When Ce<sub>2</sub>CuO<sub>4</sub> [Cmce] is calculated with PBEsol, the N(E) within ~0.4 eV of E<sub>F</sub> is 1.774 states/eV per atom, the degree of spin polarisation around E<sub>F</sub> is 71.90 % and the max. atomic spin moment m<sub>s</sub> is 0.636 Bohr magnetons.

We ran PBEsol on GaN (gallium(III) nitride) (+3% isotropic strain within the (10-10) plane) and found that its strain energy per atom is 23.58 meV/atom and its mean in-plane stress (negative in compression) is 10.68 GPa.

We ran r2SCAN on La<sub>4</sub>Ti<sub>3</sub>O<sub>12</sub> [R-3] (+1.5% isotropic strain within the (0001) plane) and found that its lowest optical phonon frequency at Γ (imaginary shown as negative) is 80.72 cm-1, its average electronic part of the relative permittivity is 5.492, its direction-averaged n(0) is 2.344 and its optical anisotropy Δn (n<sub>e</sub> − n<sub>o</sub>) is -0.171.

We ran PBEsol on ZnIrF<sub>6</sub> [R-3] and found that its polycrystalline transverse sound velocity is 1.934 km s⁻¹ and its Debye temperature Θ<sub>D</sub> from the average sound velocity is 274.1 K.